| Formula | Case | Theory | Remark | Mean differential reaction energy over the range from zero to this coverage [eV] |
|---|---|---|---|---|
| rearranged F-containing amorphous Al2O3 after replacement of 3.6 O/nm² with 2 F each | reaction O(surface) + F2(g) → 2 F(surface) + 1/2 O2(g), A = 1.11 nm² per surface cell | r2SCAN+rVV10 | not checked against measurements; a rebuilt layer, which a real surface needn't reach; one patch of a glass that a learned potential made | -4.75 |